orthorhombic NbSnCaN3 [No. 60], no spin
functional: r²SCAN
ΔH_f: -0.90 eV/atom